rev-vdW-DF2 predicts that a parallel bilayer of InSe in AbbA BccB stacking (under a vertical pressure of 4 GPa, sites lettered from the bottom, anions in capitals) (remark: not checked against measurements) has an electrostatic potential of the top vacuum region relative to the bottom one of -13.6 mV, an interlayer shear mode frequency in the rigid-layer approximation of 23.7 cm-1, an interlayer breathing mode frequency in the rigid-layer approximation of 41.4 cm-1 and a mean on-site electrostatic potential of the top layer with respect to that of the bottom layer of -13.6 mV.
rev-vdW-DF2//r2SCAN+rVV10 predicts that butylamine adsorbed on bare TiN(100) surface (slab cell with a surface area of 1.16 nm²) (remark: not checked against measurements) has an energy change on adsorption of the intact molecule (negative if bound) of -1.19 eV.
harmonic transition-state theory on optB88-vdW//rev-vdW-DF2 gives the decomposition SiH2I2* → SiH2I* + I* over Ni-terminated δ-Ni2Si(100), indexed with b < a < c (remark: the same calculation in rev-vdW-DF2 missed its lab check on barriers; an adsorbate has partly split; it probably has a faster way to split) a lg(k_fwd/s⁻¹) at 200 °C of 9.6, a lg(k_fwd/s⁻¹) at 300 °C of 10.1 and a lg(k_fwd/s⁻¹) at 400 °C of 10.4.
r2SCAN with HSE06 band edges gives Br_Si in β-molybdenum disilicide (P6222, no. 180) (at the chemical-potential limit giving the lowest formation energy, Δμ(Br) = -1.08 eV, Δμ(Si) = -0.49 eV (elemental references)) (remark: an unsure finite-size correction; the defect may not keep this charge in a larger cell; not checked against measurements) an E_f(q = +3, EF = E_VBM) of 6.79 eV and an E_f(q = +2, EF = E_VBM) of 6.51 eV.
RPBE at r2SCAN's lattice predicts that the (P_Si–O_i) defect complex in beta-silicon nitride (P63/m, no. 176) (Cs-symmetric defect, net charge -1) has an O–P bond length at the defect of 1.506 Å.
B2GP-PLYP-D3(BJ)//ωB97X-D3(BJ) gives the gas-phase ion-pair formation e⁻ + Ta(NtBu)(NH2) → Ta(NtBu)⁺ + NH2⁻ + e⁻ (remark: not checked against measurements; spin-contaminated; a ground state's spin is unsure) a thermodynamic threshold (T = 0 K) of 10.15 eV.
B2GP-PLYP-D3(BJ)//ωB97X-D3(BJ) gives the gas-phase dissociative electron attachment e⁻ + Ta(NtBu)(NH2) → Ta(NtBu)⁻ + NH2 (remark: not checked against measurements; spin-contaminated) a thermodynamic threshold (T = 0 K) of 3.80 eV.
DFT-r2SCAN gives an In atom (with a share of the trapped electrons; neighbours O at 2.08, 2.17 and 2.26 Å; nearest metal Ga at 2.64 Å; 1.57 Å from the defect) at an O vacancy holding one H (charge -1; as H on metal; the missing O was bonded to 1 In, 1 Ga and 1 Zn; nearest metals In at 1.6 Å, Ga at 1.7 Å, Zn at 2.5 Å, Zn at 2.7 Å and Ga at 3.7 Å) in a-InGaZnO4 (remark: not checked against measurements; a learned potential made the glass; metals trap two of the electrons, and in HSE06 such forms are almost never as stable as charge +1; without the cell's charged background, about 0.2 eV higher per unit of positive charge; with the core hole its sign may differ) an initial-state In 1s core-level shift (CLS) from the mean In binding energy in the defect-free film of 0.43 eV and an initial-state chemical shift of the In 1s XPS binding energy from the same atom's defect-free value of 0.04 eV.
DFT-HSE06 predicts that the (Sn_Si–H_i) defect complex in α-quartz silicon dioxide (P3221, no. 154) (charge 0, spin 1/2, about C1 symmetry, nucleus: Sn with 3 O at 1.94 to 2.01 Å, part of the defect and with the most spin) (remark: the isotropic part lacks core polarization) has a ¹¹⁹Sn isotropic hyperfine parameter of -14635 MHz and an anisotropic ¹¹⁹Sn hyperfine coupling constant b (A∥ = a + 2b) of -274 MHz.
r2SCAN+rVV10//rev-vdW-DF2 predicts that the reaction CoCp(CO)* → Co(Cp)* + CO* on Co/Si-terminated CoSi2(110) (remark: this method puts whole depositions too far uphill) has a reaction energy at infinite separation of the adsorbed species of -0.50 eV.
r2SCAN+rVV10 predicts that a freestanding (111)-oriented HfO2 thin film 5 cation layers thick, cut from the ferroelectric orthorhombic Pca2_1 phase (bulk polarization along c, 1×2 supercell, OH⁻ on the positive termination and H⁺ on the negative one, each at a coverage of 1 per 90 Å² cell) (remark: not checked against measurements) has an energy of the parent bulk crystal relative to the bulk monoclinic (P21/c) phase of 44.8 meV per cation.
r2SCAN on r2SCAN+rVV10 geometries gives a Cl atom (in BCl2; bonded to B, and to Rh of the surface; one of 2 alike) of reacted BCl3 (split into BCl2 (on Rh) and Cl (on Rh)) on bare Rh(111) (coverage 1.01 per nm²) (remark: other products may be lower) a Bader effective charge of chlorine in the ground state of -0.63 e, a Cl Bader charge (core-hole state, incl. hole charge) of -0.06 e, a screening electrons gained by the adsorbate with the core hole (Bader count, which overstates charge transfer) of 0.69 and a spread of the Cl 2p3/2 initial-state shifts across like atoms (highest minus lowest) of 0.11 eV.